DFT results

Calculations on neutral interstitial I (I(i)) in CdCl2-type NiI2 (24-atom cell) with vdW-DF-cx (remark: doubtful) yield a net spin moment of the cell of 0.004 μB and a largest spin moment on one atom of 1.114 μB.
With DFT-HSE06, we obtain for a Si substitutional on N (Si(N)) in ordered Sc0.5Ga0.5N (space group R-3m) (1 in 14) (remark: doubtful) a net spin moment of the cell of 0.000 μB and a largest spin moment on one atom of 0.000 μB.
With DFT-PBEsol, we obtain for N substituting for O (site 1 of 5) in In2GeSiO7 (space group Cm) (1 in 21) a net spin moment of the cell of 1 μB and a largest spin moment on one atom of 0.565 μB.
Calculations on a Si substitutional on N (Si(N)) in Ga2Al2NP3 (space group C2) (1 in 4) with DFT-PBE (remark: doubtful) yield a net spin moment of the cell of 0.110 μB and a largest spin moment on one atom of 0.018 μB.
With PBE+D3(BJ), we obtain for As substituting for Se (site 1 of 3) in InGa3Se3S (space group P3m1) (1 in 12) (remark: doubtful: the moment doesn't fit the electron count, so bands are partly filled on this k-mesh) a net spin moment of the cell of 0.556 μB and a largest spin moment on one atom of 0.054 μB.
Calculations on an In substitutional on Cd (In(Cd)) (site 2 of 2) in CdZn2Se3 (space group P3m1) (1 in 6) with RPBE (remark: doubtful: the moment doesn't fit the electron count, so bands are partly filled on this k-mesh) yield a net spin moment of the cell of 0.778 μB and a largest spin moment on one atom of 0.186 μB.
With DFT-r2SCAN, we obtain for a neutral F vacancy (3-fold site) in CaF2 (space group Pnma) (24-atom cell) a net spin moment of the cell of 1 μB and a largest spin moment on one atom of 0.034 μB.
Calculations on a Cd substitutional on Tl (Cd(Tl)) in KTlCr2F6 (space group Fm-3m) (1 in 4) with DFT-PBEsol yield a net spin moment of the cell of 31 μB and a largest spin moment on one atom of 3.106 μB.
Calculations on a Ge substitutional on P (Ge(P)) (next to 2 Cd and 2 Ta) in Cd2GaTaP4 (space group Pmm2) (1 in 16) with DFT-PBE (remark: doubtful) yield a net spin moment of the cell of 0.979 μB.
With DFT-PBE, we obtain for a neutral missing In atom (V(In)) (site 1 of 3) in ordered In1.5Ga0.5O3 (space group R3) (40-atom cell) a net spin moment of the cell of 2.999 μB and a largest spin moment on one atom of 0.381 μB.
Calculations on a neutral missing Hf atom (V(Hf)) (site 1 of 2) in ordered Hf0.75Zr0.25O2 (space group Pmm2) (24-atom cell) with DFT-PBEsol yield a net spin moment of the cell of 4 μB and a largest spin moment on one atom of 0.687 μB.
With DFT-r2SCAN, we obtain for neutral interstitial H (H(i)) in K2NiF4 (space group Fmmm) (28-atom cell) (remark: doubtful) a net spin moment of the cell of 0.422 μB and a largest spin moment on one atom of 1.680 μB.